formula; symmetry; method; density of states within about 0.4 eV of the Fermi level [states/eV per atom]
Ba2YCu4O8; Cmmm; rev-vdW-DF2; 0.258